Simulation summary

| Formula | Symmetry | System | Theory | Result |
|---|---|---|---|---|
| orthorhombic AlInPAs | Pmn2_1 | in the unit cell of InGaPAs | GGA-PBEsol | wavenumber of the lowest-lying optical phonon at the Brillouin zone centre (negative if imaginary) 61.02 cm^-1 |
| orthorhombic Mo3WS6Se2 | Imm2 | - | SevenNet-0+D3(BJ) (machine-learned potential) | wavenumber of the lowest-lying optical phonon at the Brillouin zone centre (negative if imaginary) 24.67 cm^-1 |
| tetragonal Al5CoGd | P4/mmm | - | GGA-PBEsol | wavenumber of the lowest-lying optical phonon at the Brillouin zone centre (negative if imaginary) 151.6 cm^-1 |
| orthorhombic Ni4IrRuSi6 | Pmm2 | - | GGA-PBEsol | wavenumber of the lowest-lying optical phonon at the Brillouin zone centre (negative if imaginary) 67.19 cm^-1 |
| rhombohedral TaAg3SSe3 | R3m | - | PET-OMat-S (machine-learned potential) | wavenumber of the lowest-lying optical phonon at the Brillouin zone centre (negative if imaginary) 40.27 cm^-1 |
| monoclinic Sn3Ni7 | C2/m | - | MACE-MPA-0 (machine-learned potential) | wavenumber of the lowest-lying optical phonon at the Brillouin zone centre (negative if imaginary) 77.59 cm^-1 |
| orthorhombic MgLi2Cl4 | Cmmm | - | PET-OMat-S (machine-learned potential) | wavenumber of the lowest-lying optical phonon at the Brillouin zone centre (negative if imaginary) 92.19 cm^-1 |
| tetragonal Al7Ni3Pt2Rh2 | P4/mmm | - | GGA-PBEsol | wavenumber of the lowest-lying optical phonon at the Brillouin zone centre (negative if imaginary) 45.36 cm^-1 |
| tetragonal BiScMg | P4/nmm | - | SG4 | wavenumber of the lowest-lying optical phonon at the Brillouin zone centre (negative if imaginary) 62.52 cm^-1 |
| InAl3PSb3 | Pmm2 | - | GGA-PBEsol | wavenumber of the lowest-lying optical phonon at the Brillouin zone centre (negative if imaginary) 39.19 cm^-1 |
| tetragonal SnMg2SiN4 | I-4 | uniaxially strained by +2% along [001] | GGA-PBEsol | wavenumber of the lowest-lying optical phonon at the Brillouin zone centre (negative if imaginary) 221.8 cm^-1; ⟨ε∞⟩ 5.242; directionally averaged long-wavelength refractive index 2.289; birefringence Δn (ne − no) 0.092 |
| Pt5NiPd4 | P4/mmm | - | PET-OMat-S (machine-learned potential) | wavenumber of the lowest-lying optical phonon at the Brillouin zone centre (negative if imaginary) 33.27 cm^-1 |